Formula	Case	Functional	Remark	Mean ICOHP of the intact back bonds to Ru before the modification (surface Al bonded to 1 S of the added atoms) [eV]	Mean ICOHP of the intact back bonds to Ru after the modification (surface Al bonded to 1 S of the added atoms) [eV]
RuAl(110) slab, initially bare, with S surface coverage of 12.0 atoms per square nanometre	1.00 nm² cell	r2SCAN+rVV10	a rebuilt layer, which a real surface needn't reach; from a provisional projection; r2SCAN+rVV10's magnetism here may be an artefact	-1.89	-1.68